Calculated properties

La2AuAl in P21/m / r²SCAN / 3p-projected electron count per Al site in the occupied bands: 2.3 / centroid of the occupied Al 3p PDOS (E_F = 0): -1.76 eV